First-principles data

Formula  System  Method  Remark  Isotropic ²⁷Al hyperfine coupling a [MHz]  Axial ²⁷Al hyperfine coupling b (A∥ = a + 2b) [MHz]
alpha-Al2O3  defect pair of interstitial oxygen and interstitial oxygen (O(i)–O(i)), charge +1, spin 1/2, about C1 symmetry, nucleus: Al with 5 O at 1.77 to 2.11 Å, 2.48 Å from the atom with the most spin  r²SCAN on HSE06 geometries  the isotropic part lacks core polarization  -2.52  0.79